Simulation summary

harmonic phonons in HSE06 (as a correction to r²SCAN's) run on PrScO3 (Pnma), element: O finished: one-dimensional root-mean-square displacement of oxygen at 0 K (HSE06) = 0.0566 angstrom, one-dimensional root-mean-square displacement of oxygen at 298 K (HSE06) = 0.08 angstrom